compound, symmetry, case, theory, remark, ionisation energy [eV]
ordered In0.2Ga0.4Al0.4Sb, #160, "(11-20) surface, 4.4 Å film", PBEsol, -, 4.96
Bi1 N3 Sc2, #71, "(0 1 0) surface, 9.6 Å film", PBE, -, 3.61
In2AlP2Sb, Imm2, "(100) surface, 10.5 Å film", PBEsol, -, 4.91
ordered In0.5Al0.5Se0.5Te0.5, -, nanosheet, PW91, doubtful, 5.01
Sc2AlN3, I4/mmm, "(110) surface, 6.6 Å film", LDA, -, 3.99
In1 Li1 Te2, #156, "(11-20) surface, 9.0 Å film", HSE06+D3(BJ), -, 6.06
beta-Si3N4, -, "(0001) surface, 4.3 Å film", HSE06@PBE, -, 6.69
SnGeSe4, C2/m, "sheet, 2 layers", rVV10, -, 5.80